DFT results

Pb3SSe2 (No. 12); HSE06; computed band gap 0.74 eV
Au2H2SSe (No. 8); r2SCAN+D3(BJ) (remark: doubtful: it relaxed to a cell whose proportions differ from the given one's by over 8%); computed band gap 1.70 eV
SrMgCuGa (R3m); HSE12; computed band gap 0.00 eV
AlAs2Ga4InSb4 (No. 5); r2SCAN; computed band gap 0.29 eV
Br6CsHfRb (No. 82); HSE06; computed band gap 4.37 eV
Mg2Cd3SSe4 (R3m), +1.5% biaxial strain in the (0001) plane, other dimensions held; r2SCAN; computed band gap 1.56 eV
Zr2Ti2SiGe (Imma); PBEsol; computed band gap 0.00 eV
γ-CsI3Pb, [100] axis strained by -2.4%, remaining dimensions unchanged; r2SCAN0; computed band gap 4.11 eV
AsIn2N (No. 156); HISS+SOC; computed band gap 0.00 eV
CPb3 (No. 156); HISS; computed band gap 0.00 eV
AuCNb2 (No. 194); PBEsol+DMFT; computed band gap 0.00 eV
RbMgAgTe2 (I-4m2), +0.5% uniaxial strain along [001]; GW (G0W0 from HSE06); computed band gap 2.82 eV
B4NbTi3 (No. 8); PBEsol; computed band gap 0.00 eV
MoNb3O6 (No. 146); PBEsol; computed band gap 0.00 eV
pyrite-type N2Si; HSE06; computed band gap 6.76 eV
ScMnNiRh (Pmmm); HSE06; computed band gap 0.00 eV